{"formula": "gaseous Cu(NMe2)", "case": "name: (dimethylamido)copper", "xc": "ωB97X-D3(BJ)", "Cu-N distance [Å]": 1.829}